DFT results

crystal  case  method  remark  result
hydrogenated amorphous silicon carbon nitride (SiCN:H) with 39 at.% H (model composition Si36N22C28H54)  reaction Si-C + H2O → Si-OH + H-C of one molecule with one Si-C bond, at one 1.85 Å bond picked as typical, with the attacked Si bonded to 1 H, 1 N and 2 C, and the leaving C to 1 H and 3 Si at angles of 106°, 110° and 116° to the bond, before the molecule comes  r2SCAN+rVV10  the glass is a bond-switching model  Bader charge on Si at the site of attack 2.83 e; leaving C Bader charge -2.12 e
Si3N4 glass  reaction Si-N + HF → Si-F + H-N of one molecule with one Si-N bond, at one 1.78 Å bond picked for a low transition state, with the attacked Si bonded to 4 N, and the leaving N to 3 Si at angles of 116° and 125° to the bond, before the molecule comes  r2SCAN+rVV10  a learned potential made the glass  Bader charge on Si at the site of attack 3.06 e; leaving N Bader charge -2.30 e
amorphous SiO2 with one OH group to six Si (modelled as Si36O75H6)  reaction Si-OH + H2 → Si-H + H2O of one molecule with one Si-OH bond, at one 1.61 Å bond picked as typical, with the attacked Si bonded to 4 O, and the leaving O to 1 H and 1 Si at an angle of 127° to the bond, with the molecule beside it, before it reacts  r2SCAN+rVV10  the glass is a bond-switching model  Bader charge on Si at the site of attack 3.26 e; leaving O Bader charge -1.48 e; Bader charge of the molecule-derived attacking H 0.02 e; Bader charge on the transferred H atom -0.01 e
H-containing amorphous SiOCN (11 at.% H, simulated as Si40O40N18C10H14)  reaction Si-C + NH3 → Si-NH2 + H-C of one molecule with one Si-C bond, at one 1.88 Å bond picked as typical, with the attacked Si bonded to 2 O, 1 N and 1 C, and the leaving C to 2 H and 2 Si at angles of 106°, 106° and 129° to the bond, with the molecule beside it, before it reacts  r2SCAN+rVV10  the glass is a bond-switching model  Bader charge on Si at the site of attack 3.10 e; leaving C Bader charge -1.47 e; Bader charge q of the N from the incoming molecule -1.19 e; Bader charge on the transferred H atom 0.40 e
hydrogenated a-SiC containing 42 atom % H (Si40C44H60 supercell)  reaction Si-CH3 + H2 → Si-H + CH4 of one molecule with one Si-CH3 bond, at one 1.88 Å bond picked as typical, with the attacked Si bonded to 4 C, and the leaving C to 3 H and 1 Si at angles of 106°, 108° and 120° to the bond, before the molecule comes  r2SCAN+rVV10  the glass is a bond-switching model  Bader charge on Si at the site of attack 2.78 e; leaving C Bader charge -0.73 e
Si4O5N2 glass  reaction Si-N + HF → Si-F + H-N of one molecule with one Si-N bond, bare site, one Si–N bond (1.62 Å, Si–N–Si angle 142°) chosen for a low-lying TS, with 4 N around the Si to be attacked and 2 Si around the leaving N  r2SCAN+rVV10  a learned potential made the glass  Bader charge on Si at the site of attack 3.09 e; leaving N Bader charge -2.23 e
MgSiO3 glass  reaction Si-O + HF → Si-F + H-O of one molecule with one Si-O bond, at one 1.62 Å bond picked for a low product, with the attacked Si bonded to 4 O, and the leaving O to 1 Si and 2 Mg at angles of 91° and 170° to the bond, in the product  r2SCAN+rVV10  a learned potential made the glass; other bonds change too; the molecule splits at another bond first  Bader charge on Si at the site of attack 3.21 e; leaving O Bader charge -1.42 e; Bader charge q of the F from the incoming molecule -0.91 e; Bader charge on the transferred H atom 0.61 e
borophosphosilicate glass with three B and two P to 14 Si (modelled as Si28B6P4O75)  reaction Si-O + H2 → Si-H + H-O of one molecule with one Si-O bond, at one 1.6 Å bond picked for a low transition state, with the attacked Si bonded to 4 O, and the leaving O to 2 Si at an angle of 149° to the bond, with the molecule beside it, before it reacts  r2SCAN+rVV10  the glass is a bond-switching model  Bader charge on Si at the site of attack 3.26 e; leaving O Bader charge -1.62 e; Bader charge of the molecule-derived attacking H -0.05 e; Bader charge on the transferred H atom 0.05 e